[DFT-LDA] TiPdPt2Si3Ge (Pm) (remark: doubtful: it includes the strain energy of another functional's geometry): energy of formation = -0.59 eV/atom